Simulation summary

At the r2SCAN+rVV10 level, Hf (0001) [P6₃/mmc]/Ga₂O₃ (0001) [R3̄c] shows a shortest interatomic distance across the interface of 2.01 angstrom and an interfacial dipole of 0.987 eV.

At the r2SCAN+rVV10 level, BeTe (110) [F4̄3m]/C (110) [Fd3̄m], coincidence cell 2 shows a shortest interatomic distance across the interface of 1.79 angstrom.

At the r2SCAN+rVV10 level, SiTe₂ (0001) [P3̄m1]/PbSe (111) [Fm3̄m] shows a shortest interatomic distance across the interface of 3.31 angstrom and an interfacial dipole of 0.694 eV.

According to r2SCAN+rVV10, ZnSe (110) [F4̄3m]/PbTiO₃ (210) [P4mm], coincidence cell 3 has a shortest interatomic distance across the interface of 1.91 angstrom and an interfacial dipole of 0.984 eV.

At the r2SCAN+rVV10 level, Si (111) [Fd3̄m]/ThO₂ (111) [Fm3̄m] shows a shortest interatomic distance across the interface of 1.76 angstrom.

According to r2SCAN+rVV10, Hf₃Te₂ (001) [I4/mmm]/Ag₂BaS₂ (0001) [P3̄m1] has a shortest interatomic distance across the interface of 2.90 angstrom and an interfacial dipole of -0.512 eV.

At the r2SCAN+rVV10 level, TaSb₂ (001) [C2/m]/ZnSe (100) [F4̄3m] shows a shortest interatomic distance across the interface of 2.60 angstrom and an interfacial dipole of -0.453 eV.

According to r2SCAN+rVV10, Zr₅Ge₃ (0001) [P6₃/mcm]/GaGeTe (0001) [R3̄m] has a shortest interatomic distance across the interface of 2.79 angstrom and an interfacial dipole of -1.64 eV.

According to r2SCAN+rVV10, ZrGe₂ (010) [Cmcm]/SnF₃ (100) [Fm3̄m] has a shortest interatomic distance across the interface of 1.96 angstrom and an interfacial dipole of -2.11 eV.

At the r2SCAN+rVV10 level, R-3m Y2C(0001) on R-3m Sb2Te3(0001) shows a shortest interatomic distance across the interface of 3.02 angstrom and an interfacial dipole of -0.263 eV.

At the r2SCAN+rVV10 level, P63/mmc Cr2AlC(0001) on P63mc CdS(0001)B, fit 2 shows a shortest interatomic distance across the interface of 2.26 angstrom and an interfacial dipole of -0.426 eV.

According to r2SCAN+rVV10, NbSb₂ (101̄) [C2/m]/MoS₂ (0001) [P6₃/mmc] has a shortest interatomic distance across the interface of 3.26 angstrom and an interfacial dipole of -0.198 eV.